Simulation summary

When Ti_{Sc} in ScMnRh2 [#123] (1 in every 8 substituted) is calculated with DFT (PBEsol), the substitution energy E_sub is 0.15 eV.

We ran DFT (PBEsol) on Hf_{Zr} in Zr4Nb2C3N3 [#12] (1 in every 12 substituted) and found that its substitution energy E_sub is -0.06 eV.

We ran hybrid DFT (HSE06) on S_{O} (next to 1 Zn) in Sr2CoZnO2Se2 [#8] (1 in every 8 substituted) (remark: doubtful: it includes the strain energy of another functional's geometry) and found that its substitution energy E_sub is 2.14 eV.

When Zr_{Nb} (site 2 of 2) in Nb2MoO8 [#1] (1 in every 6 substituted) is calculated with DFT (PBEsol), the substitution energy E_sub is 0.34 eV.

We ran SevenNet-0+D3(BJ) (machine-learned potential) on Pb_{In} (site 7 of 7) in In7AlSb8 [#1] (1 in every 14 substituted) and found that its substitution energy E_sub is 0.46 eV.

We ran vdW-DF2 on Se_{As} (next to 2 Al and 2 Ga) in Ga5Al3As2Sb6 [#6] (1 in every 4 substituted) (remark: doubtful) and found that its substitution energy E_sub is -0.25 eV.

When Pt substituting for Si in SiC2N4 [Pn-3m] (1 in 8) is calculated with vdW-DF-C09 (remark: doubtful: it includes the strain energy of another functional's geometry), the substitution energy E_sub is 8.81 eV.

When P_{Se} in Cu3NbS3Se [#160] (1 in every 4 substituted) is calculated with DFT (LDA) (remark: doubtful: it includes the strain energy of another functional's geometry), the substitution energy E_sub is 1.67 eV.

When Y_{La} (18-fold site) in LaCo4B [#191] (1 in every 6 substituted) is calculated with DFT (PBEsol), the substitution energy E_sub is -0.71 eV.

We ran DFT (r2SCAN) on Mg_{Sc} in ScO2 [#12] (1 in every 8 substituted) and found that its substitution energy E_sub is 4.76 eV.

We ran DFT (LDA) on Zn_{Al} (site 3 of 4) in Al2PAs [#146] (1 in every 16 substituted) (remark: doubtful: it includes the strain energy of another functional's geometry) and found that its substitution energy E_sub is 0.97 eV.

We ran DFT (r2SCAN) on Co substituting for Os in GdOs2Si2 [I4/mmm] (1 in 10) and found that its substitution energy E_sub is 0.04 eV.

We ran DFT (PBEsol) on Se_{Br} in RhTe6Br3 [#167] (1 in every 12 substituted) (remark: doubtful: it includes the strain energy of another functional's geometry) and found that its substitution energy E_sub is 1.60 eV.

We ran DFT (PBEsol) on Nb_{Hf} in Sr2HfSnO6 [#14] (1 in every 4 substituted) and found that its substitution energy E_sub is 3.38 eV.

When Cd_{Zn} (site 2 of 2) in BeZn3O4 [#31] (1 in every 12 substituted) is calculated with SevenNet-l3i5 (machine-learned potential), the substitution energy E_sub is 1.19 eV.

We ran hybrid DFT (HSE06) on As substituting for P in Ti4P3 [I-43d] (1 in 12) and found that its substitution energy E_sub is 0.70 eV.